{"formula": "amorphous phase of In-Ga-Zn-O with 10:1:1 cation stoichiometry", "case": "O atom (bonded to 2 In and 1 Ga; 3.00 Å from the defect) at interstitial H (charge -1; as a hydroxyl; nearest metals Ga at 2.4 Å, In at 2.8 Å, In at 3.0 Å, In at 3.1 Å and In at 3.1 Å)", "xc": "DFT (r2SCAN)", "remark": "such values missed their lab check; a learned potential made the glass; metals trap two of the electrons, and in HSE06 such forms are almost never as stable as charge +1; includes a lasting rearrangement of the glass", "quadrupole coupling C_Q of ¹⁷O [MHz]": 3.65, "field-gradient asymmetry η": 0.64}
{"formula": "dissociation of adsorbed CH3NHCH2 into adsorbed CH3NHCH and H on Rh(111)", "xc": "RPBE//rev-vdW-DF2", "activation barrier from the adsorbed reactant [eV]": 0.57}
{"formula": "indium zinc oxide (amorphous, 1 In per 2 Zn)", "case": "In atom (bonded to 6 O; 3.62 Å from the defect) at an O vacancy holding one H (charge -1; as H on metal; the missing O was bonded to 1 In and 2 Zn; nearest metals Zn at 1.8 Å, Zn at 2.0 Å, In at 2.2 Å, In at 3.2 Å and Zn at 3.3 Å)", "xc": "LAK on r²SCAN geometries", "remark": "such values missed their lab check, which had only other elements; a learned potential made the glass; it may ionize in a larger cell; metals trap two of the electrons, and in HSE06 such forms are almost never as stable as charge +1", "quadrupole coupling C_Q of ¹¹⁵In [MHz]": 120}
{"formula": "glassy InGaZnO4", "case": "O atom (bonded to 2 Ga and 1 Zn; 3.58 Å from the defect) at an O vacancy holding two H (charge 0; as two H on metals; the missing O was bonded to 3 In and 1 Zn; nearest metals In at 2.1 Å, In at 2.3 Å, Zn at 2.3 Å, In at 2.4 Å and Zn at 2.9 Å)", "xc": "LAK on r²SCAN geometries", "remark": "such values missed their lab check; a learned potential made the glass; includes a lasting rearrangement of the glass", "quadrupole coupling C_Q of ¹⁷O [MHz]": 3.71}
{"formula": "Si(110) with H termination away from the reaction site", "case": "reaction Si3H8(g) → Si2H5* + SiH3* (dissociative adsorption) at two bonded surface atoms (bare Si and bare Si), cell cross-section 1.25 nm² parallel to the surface", "xc": "HSE06-D3(BJ)//r²SCAN+rVV10 with a ωB97M-V cluster correction", "remark": "not checked against measurements", "adsorption energy before reaction (negative if bound) [eV]": -0.73, "reaction energy (from the separated reactants to the product) [eV]": -2.70}
{"formula": "Si4O5N2-covered Si(001)", "case": "N atom (bonded to 1 H at 1.03 Å and 3 Si at 1.80 to 1.83 Å; bonded to the added H; 1.9 Å into the amorphous Si4O5N2 from the interface) at interstitial H (charge +1; 1.7 Å into the amorphous Si4O5N2 from the interface) in a stack", "xc": "HSE06 ΔSCF", "remark": "atoms' shifts narrowly missed their lab check; one small model of the interface", "core-level N 1s binding-energy shift (relative to the same atom without the defect) [eV]": 2.92}
{"formula": "gaseous GeCl3I", "case": "name: trichloroiodogermane", "xc": "ωB97X-D3(BJ)", "zero-point energy [eV]": 0.143, "lowest harmonic wavenumber [cm-1]": 101, "highest harmonic wavenumber [cm-1]": 469}
{"formula": "solid Zn(tmeda)Cl2", "case": "molecular crystal in the P21/c structure, primitive cell of 4 formula units", "xc": "rev-vdW-DF2", "remark": "this method missed its lab check on differences between like compounds", "change in zero-point energy on sublimation [kJ/mol]": -3.9}